crystal & case & theory & remark & result \\
\hline
non-crystalline In–Ga–Zn oxide with [In]:[Ga]:[Zn] = 2:3:1 & In atom (bonded to 5 O at 2.05 to 2.11 Å), defect-free, melt-quenched sample 6 & LAK on r²SCAN geometries & such values missed their lab check, which had only other elements; a learned potential made the glass & quadrupole coupling C_Q of ¹¹⁵In 198 MHz \\
amorphous In-Ga-Zn oxide (In:Ga:Zn = 4:1:1) & In atom (bonded to 7 O at 2.09 to 2.50 Å), defect-free, quenched sample 6 & LAK on r²SCAN geometries & such values missed their lab check, which had only other elements; a learned potential made the glass & quadrupole coupling C_Q of ¹¹⁵In -234 MHz \\
non-crystalline In–Ga–Zn oxide with [In]:[Ga]:[Zn] = 3:2:1 & In atom (bonded to 6 O; 3.89 Å from the defect) at an O vacancy (charge +2; the missing O was bonded to 1 Ga and 3 Zn; nearest metals Zn at 2.4 Å, Zn at 2.5 Å, Zn at 2.6 Å, Ga at 2.7 Å and In at 3.1 Å) & HSE06 on r²SCAN geometries & such values missed their lab check, which had only other elements; a learned potential made the glass & quadrupole coupling C_Q of ¹¹⁵In 226 MHz \\
a-In2O3 & In atom (bonded to 5 O; to 6 O without the defect; 2.54 Å from the defect) at an O vacancy (charge 0; the missing O was bonded to 4 In; nearest metals In at 2.0 Å, In at 2.2 Å, In at 2.5 Å, In at 2.5 Å and In at 3.4 Å) & LAK on r²SCAN geometries & such values missed their lab check, which had only other elements; a learned potential made the glass; it may ionize in a larger cell & quadrupole coupling C_Q of ¹¹⁵In -304 MHz \\
non-crystalline In–Ga–Zn oxide with [In]:[Ga]:[Zn] = 10:1:1 & In atom (bonded to 6 O; 3.91 Å from the defect) at an O vacancy with one H 3.1 Å away (charge -1; as H on metal; the missing O was bonded to 4 In; the metals nearest to the vacant site are In at 1.7 Å, In at 1.9 Å, In at 2.2 Å, In at 3.1 Å and In at 3.7 Å) & HSE06 on r²SCAN geometries & such values missed their lab check, which had only other elements; a learned potential made the glass; it may ionize in a larger cell; metals trap two of the electrons, and in HSE06 such forms are almost never as stable as charge +1 & quadrupole coupling C_Q of ¹¹⁵In 182 MHz \\
amorphous indium-gallium oxide (3:1 In:Ga) & In atom (with a share of the trapped electrons; neighbours O at 2.07, 2.13, 2.15 and 2.45 Å; nearest metal In at 2.91 Å; 2.76 Å from the defect) at interstitial H (charge -1; as a hydroxyl; nearest metals Ga at 2.7 Å, Ga at 2.7 Å, In at 2.8 Å, In at 2.8 Å and Ga at 3.2 Å) & HSE06 on r²SCAN geometries & such values missed their lab check, which had only other elements; a learned potential made the glass; metals trap two of the electrons, and in HSE06 such forms are almost never as stable as charge +1; includes a lasting rearrangement of the glass & quadrupole coupling C_Q of ¹¹⁵In 239 MHz; field-gradient asymmetry η 0.75 \\
amorphous indium-gallium oxide (1:1 In:Ga) & In atom (bonded to 5 O and 1 H; to 5 O without the defect; 1.99 Å from the defect) at an O vacancy holding one H (charge -1; as H on metal; the missing O was bonded to 1 In and 2 Ga; nearest metals Ga at 1.6 Å, Ga at 1.6 Å, In at 2.3 Å, In at 3.4 Å and Ga at 3.6 Å) & LAK on r²SCAN geometries & such values missed their lab check, which had only other elements; a learned potential made the glass; metals trap two of the electrons, and in HSE06 such forms are almost never as stable as charge +1 & quadrupole coupling C_Q of ¹¹⁵In -268 MHz \\
amorphous indium-zinc oxide (1:1 In:Zn) & In atom (bonded to 5 O; 3.96 Å from the defect) at an O vacancy with one H 2.3 Å away (charge -1; as H on metal; the missing O was bonded to 1 In and 3 Zn; the metals nearest to the vacant site are In at 1.9 Å, Zn at 2.0 Å, Zn at 2.2 Å, Zn at 2.2 Å and In at 3.0 Å) & HSE06 on r²SCAN geometries & such values missed their lab check, which had only other elements; a learned potential made the glass; it may ionize in a larger cell; metals trap two of the electrons, and in HSE06 such forms are almost never as stable as charge +1 & quadrupole coupling C_Q of ¹¹⁵In -170 MHz \\
non-crystalline In–Ga–Zn oxide with [In]:[Ga]:[Zn] = 3:1:1 & In atom (bonded to 5 O; 3.99 Å from the defect) at an O vacancy holding one H (charge -1; as H on metal; the missing O was bonded to 2 In and 2 Zn; nearest metals Zn at 1.7 Å, In at 1.9 Å, Zn at 2.2 Å, In at 2.4 Å and Zn at 3.3 Å) & HSE06 on r²SCAN geometries & such values missed their lab check, which had only other elements; a learned potential made the glass; it may ionize in a larger cell; metals trap two of the electrons, and in HSE06 such forms are almost never as stable as charge +1 & quadrupole coupling C_Q of ¹¹⁵In 199 MHz \\
amorphous indium-zinc oxide (5:1 In:Zn) & In atom (bonded to 5 O; 2.69 Å from the defect) at an O vacancy holding two H (charge +2; as one H on metal and a hydroxyl; the missing O was bonded to 3 In; nearest metals In at 1.9 Å, In at 2.2 Å, In at 2.7 Å, In at 3.1 Å and In at 3.3 Å) & HSE06 on r²SCAN geometries & such values missed their lab check, which had only other elements; a learned potential made the glass & quadrupole coupling C_Q of ¹¹⁵In 199 MHz \\
non-crystalline In–Ga–Zn oxide with [In]:[Ga]:[Zn] = 3:1:2 & In atom (bonded to 6 O; 3.05 Å from the defect) at an O vacancy with one H 3.6 Å away (charge -1; as H on metal; the missing O was bonded to 3 In and 1 Ga; the metals nearest to the vacant site are Zn at 1.5 Å, Ga at 1.6 Å, In at 2.5 Å, Zn at 2.8 Å and Zn at 3.5 Å) & HSE06 on r²SCAN geometries & such values missed their lab check, which had only other elements; a learned potential made the glass; it may ionize in a larger cell; metals trap two of the electrons, and in HSE06 such forms are almost never as stable as charge +1 & quadrupole coupling C_Q of ¹¹⁵In 274 MHz \\
amorphous In-Ga-Zn oxide (In:Ga:Zn = 5:1:3) & In atom (bonded to 6 O; 2.63 Å from the defect) at interstitial H (charge +1; as a hydroxyl; nearest metals In at 2.6 Å, In at 2.6 Å, In at 2.7 Å, In at 2.7 Å and In at 2.8 Å) & LAK on r²SCAN geometries & such values missed their lab check, which had only other elements; a learned potential made the glass & quadrupole coupling C_Q of ¹¹⁵In -177 MHz \\
amorphous indium-zinc oxide (2:1 In:Zn) & In atom (bonded to 5 O; 3.74 Å from the defect) at an O vacancy holding one H (charge +1; as H on metal; the missing O was bonded to 4 In; nearest metals In at 1.9 Å, In at 2.4 Å, In at 2.4 Å, In at 2.8 Å and Zn at 3.5 Å) & HSE06 on r²SCAN geometries & such values missed their lab check, which had only other elements; a learned potential made the glass & quadrupole coupling C_Q of ¹¹⁵In 324 MHz \\
amorphous In-Ga oxide (In:Ga = 2:1) & In atom (bonded to 6 O; 3.59 Å from the defect) at an O vacancy (charge 0; the missing O was bonded to 2 In and 1 Ga; nearest metals Ga at 1.6 Å, In at 1.9 Å, In at 2.6 Å, Ga at 3.1 Å and In at 3.6 Å) & HSE06 on r²SCAN geometries & such values missed their lab check, which had only other elements; a learned potential made the glass & quadrupole coupling C_Q of ¹¹⁵In 294 MHz \\
amorphous In-Ga-Zn oxide (In:Ga:Zn = 2:1:3) & In atom (bonded to 5 O at 2.05 to 2.18 Å), defect-free, quenched sample 7 & r²SCAN with semicore states & such values missed their lab check, which had only other elements; a learned potential made the glass & quadrupole coupling C_Q of ¹¹⁵In 167 MHz \\
non-crystalline In–Ga–Zn oxide with [In]:[Ga]:[Zn] = 1:4:1 & In atom (bonded to 6 O; 2.82 Å from the defect) at interstitial H (charge +1; as a hydroxyl; nearest metals Ga at 2.3 Å, In at 2.8 Å, Ga at 3.0 Å, Zn at 3.1 Å and Ga at 3.2 Å) & LAK on r²SCAN geometries & such values missed their lab check, which had only other elements; a learned potential made the glass; includes a lasting rearrangement of the glass & quadrupole coupling C_Q of ¹¹⁵In 279 MHz \\
amorphous In-Ga oxide (In:Ga = 1:2) & In atom (bonded to 4 O; to 5 O without the defect; 2.51 Å from the defect) at an O vacancy (charge +2; the missing O was bonded to 1 In and 2 Ga; nearest metals Ga at 2.4 Å, In at 2.5 Å, Ga at 2.5 Å, In at 3.1 Å and Ga at 3.6 Å) & LAK on r²SCAN geometries & such values missed their lab check, which had only other elements; a learned potential made the glass; includes a lasting rearrangement of the glass & quadrupole coupling C_Q of ¹¹⁵In -357 MHz \\
non-crystalline In–Ga–Zn oxide with [In]:[Ga]:[Zn] = 1:1:2 & In atom (bonded to 5 O; to 6 O without the defect; 2.34 Å from the defect) at an O vacancy (charge +2; the missing O was bonded to 2 In and 2 Zn; nearest metals Zn at 2.3 Å, In at 2.3 Å, In at 2.3 Å, Zn at 2.8 Å and Zn at 3.2 Å) & LAK on r²SCAN geometries & such values missed their lab check, which had only other elements; a learned potential made the glass & quadrupole coupling C_Q of ¹¹⁵In -224 MHz \\